formula	symmetry	system	functional	remark	result
HF-assisted hydrolysis of the Si-Cl bond of SiH(SiH$_3$)$_2$-Cl (cluster model of halogen-etched Si) in water	-	3 added explicit waters, c(etchant) = 1 mol/L, along the associative path	ωB97M-V/C-PCM//B3LYP-D4	this method missed its lab check; rough, as its top isn't a saddle	Gibbs free energy barrier at 25 °C (largest rise from the reactants or any preceding minimum) 42.1 kJ mol⁻¹; log10 k (Eyring, per bond, k in s⁻¹, 25 °C, 1 M etchant) 5.4
Ir(111), with a quarter layer of O in fcc hollows (2×2)	-	surface Ir atom (bonded to O and 9 Ir, and to W of the adsorbate; 1.1 Å below the adsorbate-free surface's top heavy atom; one of 2 alike) beside reacted W(CO)6 (split into C4O4W (on Ir and O) and 2 × CO (on Ir)), coverage 0.98 per nm²	r2SCAN on r2SCAN+rVV10 geometries	other products may be lower	Q$_{Bader}$ of Ir (ground state) 0.13 e; Bader charge on Ir in the core-hole state, including the charge of the hole -0.02 e; range of initial-state Ir 4f7/2 core-level shifts among like atoms (max − min) 0.20 eV
amorphous InGaZnO$_4$ generated with a cooling rate of 270 K/ps	-	O atom (bonded to 1 In, 1 Ga and 2 Zn; 3.71 Å from the defect) at interstitial H (charge -1; as a hydroxyl; nearest metals Zn at 2.6 Å, In at 2.6 Å, In at 2.7 Å, Ga at 3.0 Å and In at 3.4 Å)	r²SCAN	not checked against measurements; a learned potential made the glass; metals trap two of the electrons, and in HSE06 such forms are almost never as stable as charge +1; without the cell's charged background, about 0.2 eV higher per unit of positive charge; with the core hole its sign may differ	initial-state O 1s core-level binding energy shift relative to the O average in the defect-free film 0.21 eV; initial-state O 1s core-level shift (CLS) from the same atom's binding energy in the pristine structure -0.36 eV
supported Zn_3 cluster on bare AlN(10$\bar{1}$0)	-	most stable cluster geometry obtained, surface reaction not included	r2SCAN+rVV10	this method missed its lab check; the flat form isn't level	E$_b$ = [n E$_{adatom}$/slab − E$_{cluster}$/slab − (n − 1) E$_{slab}$]/n 0.05 eV; single-atom removal energy, referenced to an isolated adatom on the surface 0.19 eV; energy per atom relative to the bulk metal 0.56 eV; cluster binding energy per atom with respect to atoms in vacuum (> 0 if bound) 1.13 eV
single Au atom adsorbed on the pristine β-Mo$_2$N(001) surface	-	unreacted adsorbed state	r2SCAN+rVV10	this method missed its lab check; the slab's magnetism may be an artefact	adatom binding energy E$_b$, free-atom reference (positive = bound) 3.98 eV
amorphous WO3 with 4.1 OH per nm² (a model of tungsten's native oxide)	-	tricarbonyl(trimethylenemethane)ruthenium adsorbed on a full inhibitor layer of (dimethylamino)trimethylsilane (bound by SiMe3(NMe2) + H* → SiC3H9* + C2H7N; 2.7 per nm²), less one molecule per cell,, 1.46 nm² cell, gas at 10 Pa	transition-state theory on r2SCAN+rVV10	not checked against measurements; one patch of a glass that a learned potential made; with estimated vibrations	log10 of the equilibrium fractional coverage by the intact molecule at 250 °C, ignoring reactions -7.3
amorphous HfO$_2$ with 6.7 OH/nm²	-	reaction O-H* + Hf(NEtMe)4 → O-Hf(NEtMe)3* + HNEtMe (Hf(NEtMe)4 = tetrakis(ethylmethylamido)hafnium) at a full inhibitor layer of butylphosphonic acid (bound by BuPO3H2 + OH* → PC4H10O3* + H2O; 3.3 per nm²), less one molecule per cell,, 1.19 nm² slab cell, gas phase at 10 Pa	transition-state theory on rev-vdW-DF2//r2SCAN+rVV10	not checked against measurements; one patch of a glass that a learned potential made; with estimated vibrations	log10(net TOF / s⁻¹) at 150 °C, without competing reactions -1.2; log10(net TOF / s⁻¹) at 250 °C, without competing reactions -2.4; log10(net TOF / s⁻¹) at 350 °C, without competing reactions -3.2
AlV$_2$C	#194	Ru interstitial (Ru$_{\mathrm{i}}$)	r²SCAN	not checked against measurements	impurity formation energy of Ru with μ_Ru = E$_{bulk}$(Ru) 2.96 eV
α-cristobalite SiO$_2$ (101) with silanol number α$_{OH}$ = 4.9 nm⁻² (single silanols)	-	N atom (in C16H42N4Zr; bonded to H, 2 C and Zr; donating an H bond to O) of reacted Zr(NEt2)4 (turned into C16H42N4Zr (with H2 from the slab, on O)), adsorbate coverage of 0.61 per nm²	r2SCAN ΔSCF on r2SCAN+rVV10 geometries	its lab check passed, but had no case like this; other products may be lower	binding energy E$_b$ of the nitrogen 1s level with respect to the vacuum level of the surface without adsorbates (calibrated to one measured line) 405.08 eV
a-InGaZnO (In:Ga:Zn = 1:1:4)	-	O atom (neighbours Ga at 1.84 Å (which has 4 O), Zn at 1.91 Å (4 O), Zn at 1.94 Å (4 O)), pristine structure from quench run 4	r2SCAN ΔSCF	not checked against measurements; a learned potential made the glass	O 1s core-level shift (CLS) from the mean O binding energy in the pristine film -0.21 eV
amorphous Si$_3$N$_4$ with surface densities of 4.3 NH$_2$ and 4.3 NH per nm²	-	reaction N-H* + Ru(C6H6)(chd) → N-Ru(C6H6)(chd·H)* (Ru(C6H6)(chd) = (benzene)(1,3-cyclohexadiene)ruthenium) at a full inhibitor layer of acetylacetone (enol) (bound by Hacac + NH2* → C5H7O2* + NH3; 3.4 per nm²), A = 1.16 nm² per cell	HSE06-D3(BJ)//r2SCAN+rVV10	not checked against measurements; from a constrained structure, not a true saddle; its edge-sharing tetrahedra may be unusually reactive; one patch of a glass that a learned potential made; the slab has a lower form	ΔE$_{TS}$ (vs. separated reactants) 5.79 eV; E$_a$ from the adsorbed state 6.43 eV; increase in TS energy caused by the inhibitor, relative to the uninhibited surface, each at its best site 4.83 eV
wurtzite Al0.67Sc0.33N with Ca on 2.08% of the cation sites and Si on 2.08% of the cation sites	-	stress-free, one quasi-random Al30Sc16SiCaN48 cell, single domain	r²SCAN	the same calculation in r2SCAN+rVV10 missed its lab check	piezoelectric coefficient d$_{33}$ 20.9 pm/V; piezoelectric coefficient d$_{31}$ -7.6 pm/V; piezoelectric coefficient d$_{15}$ -2.5 pm/V; d33,f (clamped film, along c) 11.56 pm/V
bare Ru(0001)	-	Cl atom (in Cl2MoO; bonded to Mo, and to Ru of the surface) of the adsorbed product of the step MoO2Cl2 → MoOCl2* + O*, coverage 0.99 per nm²	PBEsol ΔSCF on r2SCAN+rVV10 geometries	its lab check passed, but had no case like this; the product may have lower forms	binding energy of the Cl 2p3/2 photoemission line (zero at the Fermi level, calibrated using one measured line) 198.92 eV
HfSiO$_4$	#141	Si vacancy (V$_{\mathrm{Si}}$), charge -3, spin 1/2, about Cs symmetry, nucleus: Hf with 8 O at 2.05 to 2.26 Å, 2.05 Å from the atom with the most spin	r2SCAN on HSE06 geometries	this charge is never the stable one	Voronoi spin population of the atom -0.005 electrons
OH-terminated m-ZrO$_2$($\bar{1}$11) (4.5 bridging OH nm⁻²)	-	B atom (in B2H6; bonded to 3 H, and to O of the surface) of reacted B2H6 (rearranged), adsorbate coverage of 0.75 per nm²	r2SCAN on r2SCAN+rVV10 geometries	other products may be lower	Q$_{Bader}$ of B (ground state) 1.96 e; Bader charge on B in the core-hole state, including the charge of the hole 0.55 e; screening electrons gained by the adsorbate with the core hole (Bader count, which overstates charge transfer) 0.50
gas-phase dissociation Si(NMe2)2(OH) → Si(NMe2)2 + OH	-	-	r2SCAN-D4//ωB97X-D3(BJ)	not checked against measurements	dissociation energy at 0 K 3.60 eV
amorphous In-Zn mixed oxide with a molar In-to-Zn ratio of 2:1	-	In atom (bonded to 5 O and 1 H; to 6 O without the defect; 1.90 Å from the defect) at an O vacancy holding one H (charge -1; as H on metal; the missing O was bonded to 3 In and 1 Zn; nearest metals Zn at 1.8 Å, In at 1.8 Å, In at 2.2 Å, Zn at 2.9 Å and In at 3.2 Å)	LAK on r2SCAN geometries	such values missed their lab check, which had only other elements; a learned potential made the glass; it may ionize in a larger cell; metals trap two of the electrons, and in HSE06 such forms are almost never as stable as charge +1	quadrupole coupling constant C_Q of ¹¹⁵In 123 MHz
gas-phase dissociation SiHMe2Cl → SiMe2Cl + H	-	-	CCSD(T)//ωB97X-D3(BJ)	not checked against measurements	dissociation energy at 0 K 3.99 eV
ligand-exchange pathway from NbBr$_5$ + Al(CH$_3$)$_2$Cl to NbBr$_4$Cl + Al(CH$_3$)$_2$Br in the gas phase	-	-	collision-limit rate theory on PW6B95-D3(BJ)//ωB97X-D3(BJ)	not checked against measurements; no saddle was found, and the real rate may be far lower	common logarithm of an upper bound on the second-order rate coefficient in cm³ molecule⁻¹ s⁻¹ at 100 °C in the infinite-pressure limit -10.0; common logarithm of an upper bound on the second-order rate coefficient in cm³ molecule⁻¹ s⁻¹ at 200 °C in the infinite-pressure limit -9.9; common logarithm of an upper bound on the second-order rate coefficient in cm³ molecule⁻¹ s⁻¹ at 300 °C in the infinite-pressure limit -9.8; common logarithm of an upper bound on the second-order rate coefficient in cm³ molecule⁻¹ s⁻¹ at 400 °C in the infinite-pressure limit -9.7
Si0.5Ge0.5(100)-(2×1), with one H on each dimer atom	-	C atom (in C2H6Al; bonded to 3 H and Al; one of 2 alike) of reacted AlMe3 (split into C2H6Al (on Ge) and CH3 (on Si)), coverage 0.82 per nm²	HSE06 ΔSCF on r2SCAN+rVV10 geometries	not checked against measurements; one random arrangement of the alloy; other products may be lower	C 1s core-electron binding energy shift (ΔCEBE) relative to C attached to 3 H and Al in an isolated Al(CH3)3 molecule -1.36 eV
isolated system of one neutral cadmium atom and one neutral tellurium atom	-	lowest state found, E(AB) − E(A) − E(B)	scalar-relativistic ωB97M-V	not checked against measurements	two-body interaction energy at 1.4 Å separation 48.74 eV; two-body interaction energy at 1.5 Å separation 31.75 eV; two-body interaction energy at 1.6 Å separation 20.61 eV; two-body interaction energy at 1.8 Å separation 8.249 eV; two-body interaction energy at 2 Å separation 2.706 eV; two-body interaction energy at 2.2 Å separation 0.345 eV
octafluorocyclobutane adsorbed on bare Si(100), with buckled dimers (p(2×2))	-	molecular adsorbate, areal density 0.85 nm⁻²	r2SCAN+rVV10	this method missed its lab check; at best metastable, as a reacted form is lower in r2SCAN+rVV10	adsorption energy, defined as E(adsorbate/surface) − E(surface) − E(free adsorbate) -0.39 eV
surface reaction CHC(O)CC(C)O* + O* ⟶ CC(O)CC(C)O* + OH* on the Mo(321) slab	-	-	r2SCAN+rVV10//rev-vdW-DF2	the same calculation in rev-vdW-DF2 missed its lab check	energy barrier measured from the isolated adsorbed reactants 1.68 eV
gaseous AsFCl	-	name: chlorofluoroarsenic	PBE0-D3(BJ)//ωB97X-D3(BJ)	not checked against measurements	vertical ionization energy 9.02 eV; AIE 8.87 eV; VEA 1.17 eV; adiabatic electron affinity (EA_a) 1.38 eV; VDE of the anion 1.55 eV
substitutional defect Ge_W in an unsupported 2H-WSe$_2$ sheet one monolayer thick	-	-	dielectric-dependent range-separated hybrid r2SCAN	such values missed their lab check	(2-/-) level relative to the valence band maximum 2.16 eV; (2-/-) level's depth below the conduction band minimum 0.41 eV; Fermi-level position of the -1/-2 charge-state transition, with the vacuum level as zero -3.60 eV
a free-standing (100) film of 2 cation layers cut from polar orthorhombic (Pca21) Hf0.5Zr0.5O2	-	polar axis c, Hf and Zr in alternate planes, with 2 H2O taken up on each face per 26 Å² cell	r2SCAN+rVV10	not checked against measurements	d$_{avg}$(OH–cation) for 2-fold coordination at the negative polar surface 2.21 Å; average net Bader charge of 2-fold cation-coordinated OH at the negative polar surface -0.70 e; mean M–(μ_1-H$_2$O) distance on the P− side 2.34 Å; Bader charge averaged over H$_2$O species bonded to 1 cation at the surface with negative bound charge 0.01 e
gaseous SiF2(NEtMe)	-	name: (ethylmethylamido)difluorosilicon	CCSD(T)//ωB97X-D3(BJ)	not checked against measurements	AIE 6.97 eV; VEA 0.91 eV; adiabatic electron affinity (EA_a) 1.79 eV; VDE of the anion 2.69 eV
amorphous Al$_2$O$_3$ with 7.2 OH/nm²	-	reaction [C5H9O2]* + Mo(CO)6 → [C5H9O2]Mo(CO)5* + CO at a full inhibitor layer of pivalic acid (bound by tBuCOOH + OH* → C5H9O2* + H2O; 3.6 per nm²), less one molecule per cell,, A = 1.11 nm² per cell	optB88-vdW//r2SCAN+rVV10	not checked against measurements; one patch of a glass that a learned potential made; the slab has a lower form	ΔE$_{TS}$ (vs. separated reactants) 0.99 eV; E$_a$ from the adsorbed state 1.69 eV; ΔE$_{rxn}$ (separated reactants → adsorbed products) 0.50 eV; net reaction energy with reactants and products at infinite separation 0.96 eV
PtSi	#62	freestanding nanowire (growth direction [001], diameter 0.44 nm), 6-atom Pt$_3$Si$_3$ repeat unit	RPBE on rescaled r2SCAN geometries	partly reconstructed from the ideal cut	broadened density of states at the Fermi level (E$_F$ in the band gap) 0.0006 states/(eV atom)
gaseous V(NEtMe)2	-	name: bis(ethylmethylamido)vanadium	binary-encounter-Bethe (BEB) theory on Hartree-Fock orbitals with an ωB97M-V threshold	not checked against measurements; Hartree-Fock's electronic state may differ from DFT's	Maxwellian-averaged ionization rate coefficient at an electron temperature of 2 eV 1.2e-15 m³/s; Maxwellian-averaged ionization rate coefficient at an electron temperature of 3 eV 6.8e-15 m³/s; Maxwellian-averaged ionization rate coefficient at an electron temperature of 5 eV 3.6e-14 m³/s; Maxwellian-averaged ionization rate coefficient at an electron temperature of 10 eV 1.7e-13 m³/s
the reaction W(C6H6)* → W* + C6H6* on Si-terminated tetragonal WSi2(112)	-	-	optB88-vdW//rev-vdW-DF2	the same calculation in rev-vdW-DF2 missed its lab check; only an estimate, as no saddle converged	activation energy from the adsorbed reactant 2.05 eV
ScAl7N8	Cm	Si on N's site, an ordered alloy, on the 2a site with 4 Al neighbours at a mean 1.94 Å, in the growth that favours it most, with chemical potentials relative to the elements of 0 eV for Si and -2.61 eV for N	r2SCAN with HSE06 band edges	the host itself is unstable; the chemical potentials are unsure; an unsure finite-size correction; not checked against measurements	ΔE$_f$(q = +7) with the Fermi energy at the VBM -3.75 eV; ΔE$_f$(q = +6) with the Fermi energy at the VBM -3.66 eV; ΔE$_f$(q = +4) with the Fermi energy at the VBM -2.17 eV; ΔE$_f$(q = +3) with the Fermi energy at the VBM -0.68 eV